Computed values

Task: estimate the r²SCAN-D4/SMD//B3LYP-D4 result for the aqueous cleavage of the Si-N bond of Si(NHSiH3)2(NH2)-NH2 (a cluster model of silicon nitride) by HF with H3PO4 (3 further explicit waters, etchant at 1 mol/L, its parts already together, associative path) (remark: this method missed its lab check).
Answer: Gibbs free energy of association of the separated reactants into the reactant complex at 25 °C -14.4 kJ mol⁻¹, activation free energy from the separated reactants to the first transition state (Si–F bond formation) at 25 °C -2.0 kJ mol⁻¹, Gibbs free energy of the intermediate (adduct) relative to the separated reactants at 25 °C -82.1 kJ mol⁻¹, free energy of the second transition state (Si–N bond breaking) relative to the isolated reactants at 25 °C -39.0 kJ mol⁻¹ and ΔG of the product complex vs. separated reactants (25 °C) -93.3 kJ mol⁻¹

Task: estimate the DLPNO-CCSD(T)/CBS//B3LYP-D4 plus ωB97M-V/SMD solvation result for the aqueous cleavage of the Al-P bond of AlCl2(H2O)-PH2 (a cluster model of AlP) by acid hydrolysis with H3O⁺ (3 further explicit waters, etchant at 1 mol/L, hydrolysis) (remark: this method missed its lab check; includes the metal's uptake of water; the metal may hold too few waters).
Answer: Gibbs free energy of association of the separated reactants into the reactant complex at 25 °C 22.7 kJ mol⁻¹, G(TS1) − G(separated reactants) for H transfer at 25 °C 46.8 kJ mol⁻¹, Gibbs free energy of the intermediate (bond intact, no new ligand other than water on the metal) relative to the separated reactants at 25 °C -69.3 kJ mol⁻¹ and ΔG of the product complex vs. separated reactants (25 °C) -95.9 kJ mol⁻¹

Q: What does ωB97M-V/C-PCM//B3LYP-D4 give for the aqueous oxidation of the Ge-Ge bond of GeH3-GeH3 (a cluster model of germanium) by H2O2 with F⁻ (3 further explicit waters, etchant at 1 mol/L, its parts already together, one-step oxidation) (remark: this method missed its lab check)?
A: The Gibbs free energy of association of the separated reactants into the reactant complex at 25 °C is 36.2 kJ mol⁻¹, the relative Gibbs energy of the TS referenced to separated reactants (2 Ge-O bonds formed, Ge-Ge bond broken, O-O bond broken, H transferred, 25 °C) is 158.6 kJ mol⁻¹ and the ΔG of the product complex vs. separated reactants (25 °C) is -312.6 kJ mol⁻¹.

Q: What does ωB97M-V/SMD//B3LYP-D4 give for hydrolytic cleavage of the titanium–oxygen bond of the TiO₂ model compound Ti(OH)₃-OTi(OH)₃ by H₃O⁺ in aqueous acid (3 further explicit waters, etchant at 1 mol/L, hydrolysis) (remark: this method missed its lab check; includes the metal's uptake of water; the metal may hold too few waters; forms with a further bridge, which can be much lower, were left out)?
A: The Gibbs free energy of association of the separated reactants into the reactant complex at 25 °C is -16.9 kJ mol⁻¹, the ΔG‡ (Ti–O cleavage, 25 °C, vs. separated reactants) is 23.0 kJ mol⁻¹ and the ΔG of the product complex vs. separated reactants (25 °C) is 4.4 kJ mol⁻¹.